Crystal, Symmetry, System, Method, Remark, Result
GaRbS2, "C2/c, monoclinic", -, r2SCAN+rVV10 and r2SCAN, -, band center of the strongest IR absorption 307 cm⁻¹; intensity of the strongest IR band 176 km/mol; total intensity of the IR-active modes 959 km/mol; wavenumber of the highest-lying longitudinal polar phonon 398 cm⁻¹
AsFMgSr, "P4/nmm, tetragonal", -, r2SCAN meta-GGA, -, average on-site harmonic force constant for strontium 84 N/m; average on-site harmonic force constant for magnesium 104 N/m; average on-site harmonic force constant for arsenic 106 N/m; average on-site harmonic force constant for fluorine 67 N/m
Zr3Al, Pm-3m, -, r2SCAN meta-GGA, -, relative increase in electrical resistivity with temperature at room temperature 0.36 % per K; 77 K resistivity 5.7 uOhm cm; 8 nm wire resistivity at room temperature along the best of three axes 55 uOhm cm; current-weighted carrier mean free path ℓ (300 K) 4.3 nm; τ_Drude (300 K) 9.5 fs; Wiedemann–Franz estimate of κe at room temperature 20 W/m-K
CdMgS2, "Cm, monoclinic", -, r2SCAN meta-GGA, -, atomic volume 24.0 Å^3/atom
ilmenite-type TiSnO3, R-3, at 600 K, r2SCAN+rVV10, -, lattice component of thermal conductivity (κl) 4.9 W/m-K; monoisotopic lattice thermal conductivity 4.9 W/m-K; κph with boundary scattering for 100 nm grains 3.1 W/m-K; lattice thermal diffusivity 1.9 mm²/s; heat capacity at constant volume (Cv) 2.54 MJ/(m³ K); Cv-weighted anharmonic phonon linewidth as % of frequency 7.4
CrF6KZn, "P-31c, trigonal", -, r2SCAN+U, -, F_vib(50 K) 50 meV atom⁻¹; F_vib(100 K) 48 meV atom⁻¹; F_vib(200 K) 35 meV atom⁻¹; F_vib(298 K) 13 meV atom⁻¹; F_vib(600 K) -94 meV atom⁻¹; F_vib(1000 K) -292 meV atom⁻¹
EuCrTeO6, P-31c, -, r2SCAN meta-GGA, "may be too low, without LO-TO splitting", upper limit of the phonon spectrum 692 cm⁻¹
As2MgPd7, "I4/mmm, tetragonal", -, r2SCAN meta-GGA, -, maximum phonon energy 32 meV
MgMn3Te4, "P-4m2, tetragonal", -, r2SCAN+rVV10, -, F_vib(50 K) 24 meV atom⁻¹; F_vib(100 K) 17 meV atom⁻¹; F_vib(200 K) -10 meV atom⁻¹; F_vib(298 K) -48 meV atom⁻¹; F_vib(600 K) -208 meV atom⁻¹; F_vib(1000 K) -479 meV atom⁻¹
HfSnS3, Pnma, electrons, HSE06+SOC, -, "S (900 K, doping 1e+18 cm⁻³) -686 μV/K; S (900 K, doping 1e+19 cm⁻³) -488 μV/K; S (900 K, doping 1e+20 cm⁻³) -290 μV/K; S (900 K, doping 1e+21 cm⁻³) -104 μV/K"
AlInO6Te, "P-31c, trigonal", -, r2SCAN meta-GGA, -, In RMS displacement per axis at 298 K 0.061 angstrom; Al RMS displacement per axis at 298 K 0.061 angstrom; Te RMS displacement per axis at 298 K 0.050 angstrom; O RMS displacement per axis at 298 K 0.069 angstrom
B4CDy2, "Immm, orthorhombic", -, r2SCAN+SOC, "The undoped crystal's own electrons and holes change the coefficient by 10 μV/K or more up to 10²¹ per cm³ at 300 K, up to 10²¹ at 600 K and up to 10²¹ at 900 K, and the second set's often at heavier doping and lower temperature too. Those values, of which some even have their sign reversed, hang on the overlap, and on giving electrons and holes the same relaxation time. r2SCAN can close a real gap", undoped a-axis Seebeck coefficient at room temperature -5 μV/K; undoped a-axis Seebeck coefficient at 600 K -8 μV/K; undoped a-axis Seebeck coefficient at 900 K -9 μV/K; intrinsic Seebeck coefficient along the b axis at room temperature 0 μV/K; intrinsic Seebeck coefficient along the b axis at 600 K -1 μV/K; intrinsic Seebeck coefficient along the b axis at 900 K -1 μV/K